Computed values

Q: What does PET-OMat-S (machine-learned potential) give for InGaAlSb₃ (P3m1)?
A: The atomic volume is 32.3 Å³ per atom.